ferroelectric LiNbO3 [R3c], Ga on Li's site by hybrid DFT (HSE06) (remark: further charges may be stable) -> photoluminescence linewidth at 300 K for recombination of a valence-band hole with the defect in charge state +1 0.59 eV
La₂O₄SeSi [Pbcm], zirconium on the lanthanum site, 4d site at (0.38, 0.54, 0.25) by r²SCAN with HSE06 band edges -> photoluminescence linewidth at 300 K for recombination of a valence-band hole with the defect in charge state 0 0.51 eV